Simulation summary

| compound | system | method | remark | projectile nearest-neighbour distance after 1.2 fs [Å] | projectile nearest-neighbour distance after 7.1 fs [Å] | projectile nearest-neighbour distance after 13 fs [Å] | projectile nearest-neighbour distance after 18.9 fs [Å] | projectile nearest-neighbour distance after 26.2 fs [Å] | projectile nearest-neighbour distance after 28.8 fs [Å] |
|---|---|---|---|---|---|---|---|---|---|
| initially bare TiN(100), after 11.2 exchanges per nm² of N for 2 O | one impact of a neutral 25 eV Ar atom, incident along the normal, aimed at a point 0.1 Å from the highest Ti atom, on a line that passes 0.10 Å from Ti at the top and 1.69 Å from O 0.4 Å above the top, slab at 0 K, depths below the host's highest atom, negative above it | r2SCAN molecular dynamics | one trajectory, not a mean | 4.21 | 3.62 | 2.97 | 2.32 | 1.64 | 1.53 |